When BaCaNiSbO₆ (#216) is calculated with HSE12 (remark: doubtful: the cell and its end members may not have kept one structure), the excess enthalpy over a mechanical mixture of Fm3̄m Ba₂NiSbO₆ and Fm3̄m Ca₂NiSbO₆ is 20.69 meV per atom.